Simulation summary

At the r2SCAN level, tetragonal As6Mn11Pb2 (P4mm, #99) (remark: the magnetic order is undecided) shows a highest magnetic moment on any atom of 4.02 μ_B, a magnetic polarization J of 0.13 T, an unsigned degree of spin polarisation at E_F of 18 % and an E(lowest non-FM order) − E(FM) of -146 meV per magnetic atom.